Simulation summary

We ran rev-vdW-DF2 on a (001)-oriented Ni2GeSi surface [#11] (11.3 Å thick film) (remark: doubtful: it includes the strain energy of another functional's geometry) and found that its specific surface energy is 1.62 J/m².

We ran rVV10 on a (110)-oriented NaCl-type LaTe surface (11.3 Å thick film) (remark: doubtful: it includes the strain energy of another functional's geometry) and found that its specific surface energy is 0.90 J/m².

When a (100)-oriented Ag3Ni2 surface [#12] (7.6 Å thick film) is calculated with PET-OMat-S (machine-learned potential), the specific surface energy is 1.16 J/m².

When a (110)-oriented V surface [#229] (4.2 Å thick film) is calculated with EAM (force field), the specific surface energy is 2.10 J/m². Experiment gives V (bcc, Im-3m) a mean surface energy of 2.5 J/m².

When a (110)-oriented MoGeSi surface [#107] (11.5 Å thick film) is calculated with PBEsol, the specific surface energy is 2.19 J/m².

When a (110)-oriented SiO2 surface [#82] (12.3 Å thick film) is calculated with PBE (remark: doubtful: it includes the strain energy of another functional's geometry), the specific surface energy is 1.70 J/m². Experimentally, SiO2 (phase not stated) has a mean surface energy of 0.3 J/m².

We ran PBEsol on a (110)-oriented FeMn surface [#221] (5.9 Å thick film) and found that its specific surface energy is 3.11 J/m².

When a (11-20)-oriented MoWN2 surface [#156] (7.2 Å thick film) is calculated with r2SCAN (remark: doubtful: it includes the strain energy of another functional's geometry), the specific surface energy is 1.30 J/m².

We ran PBE on a (010)-oriented IrTiO4 surface [#65] (13.0 Å thick film) and found that its specific surface energy is 0.79 J/m².

We ran SevenNet-0+D3(BJ) (machine-learned potential) on a (110)-oriented Ca3BN3 surface [#123] (12.5 Å thick film) and found that its specific surface energy is 0.77 J/m².

We ran PET-OMAD-S (machine-learned potential) on a (11-20)-oriented InAuSe2 surface [#160] (6.5 Å thick film) and found that its specific surface energy is 0.21 J/m².

When the (11-20) surface of AgAl [R-3m] (13.3 Å film) is calculated with EAM (force field), the specific surface energy is 1.12 J/m².